CoPd<sub>5</sub> in #123, double counting: fixed, bands: pbesol, kelvin: 600 by PBEsol+DMFT at 600 K with a fixed double counting -> magnetic ions' share of the states at the poorer edge of the gap by DMFT, taken as 0 if there is no gap or a wide band sets it 0.00 %
NaTiSe2 in R-3m, double counting: fixed, bands: pbesol, kelvin: 600 by PBEsol+DMFT at 600 K with a fixed double counting -> magnetic ions' share of the states at the poorer edge of the gap by DMFT, taken as 0 if there is no gap or a wide band sets it 0.00 %
Mn<sub>3</sub>Pt in #194, u: 4.2, j: 0.55, double counting: fixed, bands: r2scan, kelvin: 600 by r²SCAN+DMFT at 600 K with U = 4.2 eV, J = 0.55 eV and a fixed double counting -> magnetic ions' share of the states at the poorer edge of the gap by DMFT, taken as 0 if there is no gap or a wide band sets it 0.00 %
YThCoC<sub>2</sub> in #107, double counting: fixed, bands: pbesol, kelvin: 600 by PBEsol+DMFT at 600 K with a fixed double counting -> magnetic ions' share of the states at the poorer edge of the gap by DMFT, taken as 0 if there is no gap or a wide band sets it 0.00 %